| Crystal | System | Functional | Remark | Standard deviation of the defect formation energy across sites (q = +1) [eV] |
|---|---|---|---|---|
| substitutional Cl on the O site in amorphous In-Ga-O (In:Ga = 1:1) | E_F − E_CBM = 0, vs. ½Cl2 and ½O2 | HISS | a learned potential made the glass; not checked against measurements | 0.42 |